Within DFT-r2SCAN, ScFe₂Co₄Pt₉ (P4/mmm) (remark: the magnetic order is undecided) is found to have a net magnetic moment of 1.09 μB/atom. Within RPBE, Ca₃AgSi₃ (001) (Imm2) is found to have an adsorption energy of N by RPBE of -0.51 eV. Within r2SCANh, ThAl4C4 (I4/m) is found to have a net magnetic moment of 0.00 μB/atom. Ga₇Ge₉Te₈ (R3m) was studied in DFT (LDA), where its density equals 5.64 g/cm³, its energy above competing phases equals 31 meV/atom and its states at Fermi level equals 0.13 per eV per atom. cubic double perovskite Ba₂MgWO₆ was studied in DD-r2SCANH with spin-orbit coupling, where its calculated band gap equals 5.24 eV. Within r2SCAN+rVV10, NaLiSc2Te4 (R3m) is found to have a formation energy of -1.40 eV/atom. Within DFT-r2SCAN, ZnSnF₆ (R-3) is found to have a shear modulus of 28 GPa and a Young's modulus of 61 GPa. MnSn₃O₈ (010) (Pmmm) was studied in r2SCAN+rVV10 (remark: may be polar), where its surface energy equals 1.49 J/m2. Within DFT-r2SCAN, Sc₆InSe₂S₇ (C2/m) is found to have a density of 3.33 g/cm³, an energy above competing phases of 74 meV/atom, a cohesive energy of 5.21 eV/atom and a states at Fermi level of 0.27 per eV per atom. Within DFT-r2SCAN, Cs₂Ag (P4₂/mnm) is found to have a volume of 73.5 Å³/atom. K₁₆Zn₈OTe₁₅ (Pmn2₁) was studied in r2SCAN+rVV10, where its volume equals 33.6 Å³/atom. Within the study of a defect (r2SCAN, against HSE06's band edges, with one trapped carrier's self-interaction removed), Cu_Zn in ZnAlPS (P3m1) is found to have a defect's formation energy in mid-gap, under the growth that favours it of 0.41 eV. TiSiSe (P4/nmm) was studied in r2SCAN+rVV10, where its density equals 5.28 g/cm³, its energy above competing phases equals -14 meV/atom, its cohesive energy equals 5.12 eV/atom and its states at Fermi level equals 0.13 per eV per atom. Within r2SCAN+rVV10, K₁₂(AsO₅)(AsO₄)₃ (P1) is found to have a bulk modulus of 34 GPa. Within r2SCAN+rVV10, GaS (0001) (R-3m) is found to have a surface energy of 0.13 J/m2. Within DFT-r2SCAN, LuRuAl (Pnma) is found to have a net magnetic moment of 0.00 μB/atom. Within DFT-r2SCAN, Li17MnHfTa17O36 (Cm) is found to have a formation energy of -2.56 eV/atom. Within r2SCAN+rVV10, In₂V₃Cl₈ (P6₃/mmc) is found to have a formation energy of -1.49 eV/atom. witherite (BaCO₃) (Pnma) was studied in DFT-HSE06, where its calculated least direct gap equals 6.27 eV. Within DFT-r2SCAN, Ce₂Be₁₇ (R-3m) is found to have a formation energy of -0.07 eV/atom. Within r2SCAN+rVV10, Rh2PtSnBi2 (P63/mmc) is found to have a formation energy of -0.30 eV/atom. Within r2SCAN+rVV10, Tl2Al(BO3)3 (C2/c) is found to have a net magnetic moment of 0.00 μB/atom. Pt₃In₂ (Pmma) was studied in DFT-r2SCAN, where its density equals 14.63 g/cm³, its energy above competing phases equals 42 meV/atom, its cohesive energy equals 4.91 eV/atom and its states at Fermi level equals 0.33 per eV per atom. V₅₇Te₇ (Im-3m) was studied in DFT-r2SCAN (remark: the magnetic order is undecided), where its largest atomic moment equals 0.45 μB, its magnetisation equals 0.00 T, its size of the spin polarisation at Fermi level equals 0.00 % and its lead of parallel spins over the best other order equals -1 meV per magnetic atom. Within DFT-r2SCAN, Cr₂GeO₆ (211) (P4₂/mnm) is found to have a surface energy of 1.23 J/m2. Within DFT-r2SCAN, ordered CdSiAs₀.₅P₁.₅ (30-1) (C2) is found to have a surface energy of 0.77 J/m2. The (111) surface of NbFeBeAl (F-43m) (no spin) was studied in DFT-r2SCAN (remark: may be polar), where its surface energy equals 2.62 J/m2. Within r2SCAN+rVV10, the (0001) surface of Ca3Bi4Cr2O19 (R-3) (remark: from the mean of two faces 2.3 eV apart) is found to have a semilocal ionisation energy of 7.49 eV and a semilocal electron affinity of 5.62 eV. TiO₂ (C2/m) was studied in DFT-r2SCAN, where its density equals 3.78 g/cm³, its energy above competing phases equals 18 meV/atom and its cohesive energy equals 6.76 eV/atom. Measurements on TiO2 (phase not stated) find a cohesive energy of 6.45 eV per atom (heats of formation). Measurements on TiO2 (tetragonal) find a density of 4.25 g/cm³ (theoretical (fully dense)). Within DFT-r2SCAN, HfGeO₄ (I4₁/a) is found to have a bulk modulus of 238 GPa. Measurements on HfGeO4 (I41/a) find a bulk modulus of 242 GPa. Within r2SCAN+rVV10, HoErOs₂B₄ (P2₁/m) is found to have a shear modulus of 144 GPa and a Young's modulus of 356 GPa. Within DFT-r2SCAN, Ta₂Ni₄Ir₃Al₆ (R-3m) (no spin) is found to have a volume of 14.1 Å³/atom.